DFT results

Crystal  Space group  System  Theory  Remark  Result  measured
layered LiCrO2  R-3m  (0001) surface  r2SCAN+rVV10  about 2.1 eV more on a face of like energy  semilocal electron affinity -0.68 eV; semilocal ionisation energy 2.28 eV  -
Hg₂CdSeS₂(112)  Cm, no. 8  -  DFT (r2SCAN)  -  surface energy 0.3 J/m²  -
LaFe₉Ga₄C  I4/mcm, no. 140  -  DFT (r2SCAN)  -  magnetic moment 1.4 μB per atom  -
Nb₃Te₂  I4/mmm, no. 139  -  DFT (LDA)  -  formation energy -0.4 eV per atom  -
BaNi₂Cd(001)  Pmma, no. 51  -  DFT (r2SCAN)  -  work function 2.6 eV  -
KBaVS₄  Pnma, no. 62  -  r2SCAN+rVV10  -  formation energy -1.6 eV per atom  -
Ca3Pd2  R-3  -  r2SCAN+rVV10  -  density 4.35 g/cm³; energy above competing phases -18 meV/atom; cohesive energy 3.70 eV/atom; states at Fermi level 0.37 per eV per atom  -
CaAcZn₂(111)  Fm-3m, no. 225  -  DFT (r2SCAN)  -  surface energy 0.8 J/m²  -
Sc₃S₄  I4/mmm, no. 139  -  DFT (r2SCAN)  -  density 3.17 g/cm³; energy above competing phases 49 meV/atom; cohesive energy 5.57 eV/atom; states at Fermi level 0.26 per eV per atom  -
YPd₄Si₂(101)  Pnma, no. 62  -  DFT (r2SCAN)  -  surface energy 1.3 J/m²  -
GdVO₄(310)  I4₁/amd, no. 141  -  DFT (r2SCAN)  -  surface energy 0.8 J/m²  -
Ta₄GeB  P4/mcc, no. 124  -  DFT (r2SCAN)  -  volume 15 Å³ per atom  -
AgScSe₂(10-12)  P-3m1, no. 164  -  r2SCAN+rVV10  -  surface energy 0.5 J/m²  -
LiBa₂Zn(0001)  R3m, no. 160  -  RPBE  -  adsorption energy of H by RPBE -0.459 eV  -
Ba4H6O  P42/nmc  (101) surface  DFT (r2SCAN)  -  surface energy 0.4 J/m²  -
InGa₃Sb₄  P-43m, no. 215  -  r2SCAN+rVV10  -  computed band gap 0.2 eV  Ga0.75In0.25Sb (alloy, F-43m): band gap 0.5 eV (polycrystal, 300 K, electrical and optical)
Ti2Co3Sn  P-3m1  (10-12) surface  DFT (r2SCAN)  -  surface energy 2.3 J/m²  -
Y₂Co₃Si(01-15)  R-3m, no. 166  spin polarization neglected  DFT (PBEsol)  -  work function 3.3 eV  -
H₁₄SiC₄N₂F₆  P-1, no. 2  -  DFT (r2SCAN)  -  electronic permittivity by r2SCAN 2.15  -
Ho6Ga2Al  Immm  -  DFT (r2SCAN)  -  formation energy -0.5 eV per atom  -
NaZn₂GaTe₄  I-42m, no. 121  -  r2SCAN+rVV10  -  formation energy -0.6 eV per atom  -
ScPdP(210)  Pnma, no. 62  -  RPBE  on (210), next to P and Sc  barrier to splitting adsorbed N2 in RPBE 2.80 eV; barrier to splitting gaseous N2 in RPBE 2.58 eV; transition-state energy for splitting N2 in RPBE 2.581 eV  -
La₂Sn₅  Cmmm, no. 65  -  DFT (r2SCAN)  -  formation energy -0.6 eV per atom  -
CuV₂O₆  P-1, no. 2  -  r2SCAN+U  -  computed least direct gap 1.59 eV  -